Computed values

r²SCAN predicts that Ba2IrAu (P21/m) has an optical absorption per unit volume of a small spherical particle in water between 400 and 700 nm of 18 μm²/μm³ and an optical absorption per unit volume of a small spherical particle in water between 700 and 1350 nm of 8.8 μm²/μm³. HSE06 predicts that Ca2IrPtN (calcium iridium platinum nitride) (P4/mmm, tetragonal) has a bandgap calculated with spin–orbit coupling (SOC) of 0.00 eV. r2SCAN+U predicts that Ag2MnAuCl8 (silver manganese gold chloride) (P-1, triclinic) has an electron DOS mass mde of 1.2 mₑ, an effective density of states in the conduction band at 300 K of 3.1e+19 cm^-3, a gap to the next-higher conduction band in the same spin channel of 0.29 eV, an opposite-spin CB edge relative to the overall CB minimum of 0.32 eV, a hole effective mass of 2.2 mₑ and a mdh* of 3.1 mₑ. r²SCAN predicts that BaMg2Ag2Sn2 (R-3m) has a plasma energy of 3.54 eV, a root mean square (RMS) electron velocity on the Fermi surface of 6.62 ×10⁵ m/s, a ρ·λ of 27.5 ×10⁻¹⁶ Ω m², an ωp,min of 2.71 eV, a maximum Drude plasma frequency of 3.88 eV and a ρ × λ (best axis) of 23.3 ×10⁻¹⁶ Ω m². r²SCAN predicts that Sr3LuIrO6 (strontium lutetium iridium oxide) (R-3c, rhombohedral) has a number of electrons in occupied 5d states per Lu atom of 1.3, a barycentre of the filled part of the Lu 5d band referenced to the valence band edge Ev of -4.07 eV, a number of electrons in occupied 4f states per Lu atom of 14, a barycentre of the filled part of the Lu 4f band referenced to the valence band edge Ev of -3.26 eV, a number of electrons in occupied 5d states per Ir atom of 7.1 and a barycentre of the filled part of the Ir 5d band referenced to the valence band edge Ev of -2.63 eV. r²SCAN predicts that ZnSnSi2O6 (C2/c, monoclinic) has an electric field gradient Vzz at Si of -2.41 ×10²¹ V/m² and a Si-site field-gradient asymmetry parameter of 0.26. r²SCAN gives intermetallic Mg2Cu2Al (Immm, orthorhombic) a magnitude of e²qQ/h at the Cu site of 22.1 MHz, a highest Cu NQR frequency of 12.5 MHz, an electric field gradient Vzz at Al of 4.17 ×10²¹ V/m², an Al-site field-gradient asymmetry parameter of 0.43, a magnitude of e²qQ/h at the Al site of 14.8 MHz and a highest Al NQR frequency of 4.29 MHz. r2SCAN+rVV10 gives Cs2IrBr2F4 (I4/mmm) a number of electrons in occupied 2p states per F atom of 5.6 and a barycentre of the filled part of the F 2p band referenced to the valence band edge Ev of -4.66 eV. r²SCAN gives Mn2TaSi (Fm-3m) a NN Mn–Si separation of 2.52 Å and a NN Mn–Ta separation of 2.52 Å. r²SCAN gives Zr3Al3C (Fd-3m) a dip position in the reflection spectrum of 670 nm and a dip reflectance of 44 %. r²SCAN gives Rb3Bi2PaO9 (rubidium bismuth protactinium oxide) (P-3m1, trigonal) an electron effective mass of 0.21 mₑ. r2SCAN+rVV10 predicts that Ga7Se10 (gallium selenide) (R32, rhombohedral) has a K0 of 29 GPa. r²SCAN gives intermetallic Co3Pt2Ga8 (Cmmm, orthorhombic) a K0 of 141 GPa. r2SCAN+U gives CuCdZnF6 (C2/c) a number of electrons in occupied 2p states per F atom of 5.8 and a barycentre of the filled part of the F 2p band referenced to the valence band edge Ev of -3.11 eV. r²SCAN gives NbCrSi (niobium chromium silicide) (P-62m, hexagonal) a d ln μ/d ln V of the magnetic moment μ of 1.84 and a bulk modulus B of 172 GPa. r2SCAN+rVV10 predicts that C3H10I3NO3Pb (C2, monoclinic) has a number of electrons in occupied 2p states per N atom of 3.8, a barycentre of the filled part of the N 2p band referenced to the valence band edge Ev of -8.42 eV, a number of electrons in occupied 1s states per H atom of 0.5, a barycentre of the filled part of the H 1s band referenced to the valence band edge Ev of -6.78 eV, a number of electrons in occupied 6s states per Pb atom of 2.0 and a barycentre of the filled part of the Pb 6s band referenced to the valence band edge Ev of -6.85 eV. r2SCAN+U predicts that AgCuCd2F8 (silver copper cadmium fluoride) (P-1, triclinic) has a NN Cu–F separation of 1.90 Å, a NN Ag–F separation of 2.08 Å and a NN Cd–F separation of 2.28 Å. r²SCAN predicts that Mg2Co5ZnB2 (P4/mbm) has a magnetization of 0.12 T and an electron spin polarisation at εF of -4 %. r2SCAN+rVV10 gives Sr10As4O3 (I4/mmm) a real dielectric function ε1(633 nm) of 3.6 and an optical dielectric constant (imaginary part, 633 nm) of 0.32. r²SCAN gives intermetallic BaNi3 (P63/mmc, hexagonal) an unscreened intraband plasma energy of 4.27 eV, a smallest principal value of unscreened ħω_p of 1.28 eV, an energy of the lowest plasmon mode of 6.89 eV, a −ε′/ε″ (633 nm) of 0.01, a solar energy absorption of an opaque layer of 42 % and a visible light transmittance of a 10 nm film of 32 %. r²SCAN predicts that intermetallic Pt3In7 (Im-3m, cubic) has a Pt 5d PDOS at EF (states/eV/Pt atom) of 0.090, an In 5s PDOS at EF (states/eV/In atom) of 0.049 and an In 5p PDOS at EF (states/eV/In atom) of 0.17. r²SCAN gives Sc3As2 (scandium arsenide) (Pnma, orthorhombic) a net magnetic moment μ of 0.00 μB per atom. r²SCAN gives Ti2Pd2Au2InAl (P-4m2, tetragonal) a net magnetic moment μ of 0.07 μB per atom. r²SCAN predicts that intermetallic Mn2Co3Zn3 (Pmmm, orthorhombic) has a real dielectric function ε1(633 nm) of -5.2 and an optical dielectric constant (imaginary part, 633 nm) of 22. r²SCAN predicts that intermetallic Y5Pt3 (P63/mcm, hexagonal) has a number of electrons outside the atoms per formula unit of 0.25. r²SCAN gives NiRhSn (P4/nmm) an electric field gradient Vzz at Sn of -4.25 ×10²¹ V/m² and a Sn-site field-gradient asymmetry parameter of 0.00. r2SCAN + SOC gives Li5YO4 (lithium yttrium oxide) (P2/m, monoclinic) a spin splitting of the valence band of 0.00 meV, a valence-band linear Rashba/Dresselhaus spin-splitting coefficient of 0.00 eV Å, a conduction-band spin splitting of 0.00 meV and a k-linear conduction-band spin-splitting coefficient of 0.00 eV Å. HSE06 predicts that Zr3TiF15 (zirconium titanium fluoride) (C2/c, monoclinic) has a largest unsigned sphere-projected magnetic moment among titanium sites of 0.73 μB. r²SCAN gives intermetallic LaScAu2Ga2 (P-3m1, trigonal) an average interband contribution to Im(ε) in the 800–2500 nm range of 26. r²SCAN predicts that the 151Eu Mössbauer spectrum of EuCdP2O7 (P-1) has a δIS (Eu, rel. to EuF3) of -13.8 mm/s, a europium nuclear quadrupole coupling e²Qq of -11.69 mm/s, an electric field gradient Vzz at Eu of -9.30 ×10²¹ V/m² and a Eu-site field-gradient asymmetry parameter of 0.80. r²SCAN gives intermetallic LaYAl (I4mm, tetragonal) an unscreened intraband plasma energy of 3.06 eV, a smallest principal value of unscreened ħω_p of 2.44 eV, an energy of the lowest plasmon mode of 11.69 eV, a −ε′/ε″ (633 nm) of 0.36, a solar energy absorption of an opaque layer of 39 % and a visible light transmittance of a 10 nm film of 28 %. r2SCAN+rVV10 shifted to the HSE06 gap predicts that La2GeAt2 (P-3m1) has a calculated absorption onset relative to the band gap of 0.12 eV, a threshold energy for direct absorption of 10 per micrometer of 0.81 eV, an absorption coefficient at 589 nm from direct transitions of 19 per μm and a η_max of an ideal 0.5 μm thick solar cell (direct transitions only) of 18.9 %.